First-principles data

an unsupported (110) nanosheet comprising 6 cationic layers of t-Hf0.5Zr0.5O2 (P42/nmc) (indices defined for lattice constants 3.6, 3.6, 5.2 Å, hafnium and zirconium occupying alternate planes, double-sided adsorption with 1 H2O per side in a 26 Å² cell) was studied in r²SCAN+rVV10 (remark: not checked against measurements; it may have no barrier to the lower form; only metastable), where its ECoN in cation layer 1 from the surface (mean of both sides) equals 6.2, its ECoN in cation layer 2 from the surface (mean of both sides) equals 6.85 and its ECoN in cation layer 3 from the surface (mean of both sides) equals 6.55.

A Ga atom (neighbours O at 1.87, 1.88 and 1.89 Å; H at 1.56 Å; nearest metal Ga at 2.97 Å; 1.56 Å from the defect) at an O vacancy holding one H (charge +1; as H on metal; the missing O was bonded to 1 In, 1 Ga and 2 Zn; nearest metals Ga at 1.7 Å, Zn at 2.1 Å, Zn at 2.3 Å, In at 2.8 Å and Ga at 3.5 Å) in In-Ga-Zn oxide (amorphous, 1:3:2 metal atomic ratio) was studied in DFT (r2SCAN) (remark: such values missed their lab check; a learned potential made the glass), where its gallium-71 quadrupolar coupling C_Q equals 17.8 MHz and its η (EFG) equals 0.85.